At the r²SCAN level, a neutral Sc-site vacancy in MgSc$_2$In [Cmcm, orthorhombic] (32-atom cell, chemical potentials of the pure elements) shows an energy of formation of 1.56 eV. At the r²SCAN+SOC level, a neutral Mg-site vacancy (site 1 of 2) in Mg$_3$Pb$_4$Se$_7$ [C2/m, monoclinic] (42-atom cell, chemical potentials of the pure elements) (remark: doubtful: it includes the strain energy of another functional's geometry) shows an energy of formation of 3.30 eV. According to rev-vdW-DF2, a neutral Cu-on-Ga antisite in ZrCuGa [Imm2] (24-atom cell, from the pure elements) (remark: doubtful: it includes the strain energy of another functional's geometry) has an energy of formation of 1.19 eV. At the PET-MAD-S 1.6 (machine-learned potential) level, a neutral Ir vacancy (site 3 of 5) in Nb5Ir7 [Pmm2] (24-atom cell, Ir-rich) shows an energy of formation of 2.32 eV.